Task: estimate the DFT-r2SCAN result for Ta on Hf's site next to interstitial N in monoclinic HfO2 (space group P21/c) (remark: Ta_Hf–N_i can rearrange into a lower defect; N_i can rearrange into a lower defect).
Answer: pairing energy for Ta_Hf^• + N_i^••• → (Ta_Hf-N_i)^•••• (energy released on pairing) -0.41 eV, pairing energy for Ta_Hf^• + N_i^•• → (Ta_Hf-N_i)^••• (energy released on pairing) -0.37 eV, pairing energy for Ta_Hf^• + N_i^• → (Ta_Hf-N_i)^•• (energy released on pairing) -0.18 eV and pairing energy for Ta_Hf^• + N_i′ → (Ta_Hf-N_i)^× (energy released on pairing) 0.49 eV